We ran r2SCAN on the (0001) facet of hexagonal lanthanum oxide in P3̄m1 and found that its surface energy is 0.80 J/m2.
When monoclinic CsTlBi₂S₄ in P2/m is calculated with r²SCAN+rVV10, the formation energy is -0.71 eV/atom.
We ran r2SCAN on tetragonal Li₂RhP₂ in P4/mbm and found that its highest vibration at Γ, without the longitudinal shift is 499 cm⁻¹, its lowest optical vibration is 137 cm⁻¹ and its root-mean-square frequency of the vibrations is 301 cm⁻¹.
When monoclinic nitryl hexafluorobromate in Cm is calculated with PBE+D3, the formation energy is -0.82 eV/atom.
We ran a learned potential, harmonic, on a structure that the potential relaxed and DFT didn't on cubic MgCd in Pm3̄m and found that its lowest optical phonon at Γ (negative if imaginary) by a learned potential is 180 cm⁻¹, its highest phonon at Γ without the LO shift by a learned potential is 180 cm⁻¹, its lowest phonon among the waves that double the cell (negative if imaginary) by a learned potential is -24 cm⁻¹, its most imaginary phonon (negative, or 0 if there is none) by a learned potential is -24 cm⁻¹ and its top of the phonon spectrum by a learned potential is 216 cm⁻¹.
We ran r2SCAN on monoclinic Ca₃C₃S in P2₁/m (spin polarization neglected) and found that its computed band gap is 1.04 eV.
We ran r2SCAN on hexagonal ThPdAl in P6̄2m and found that its volume is 21.4 Å³/atom.
We ran r2SCAN on orthorhombic Cs₂Au in Cmcm and found that its volume is 69.7 Å³/atom.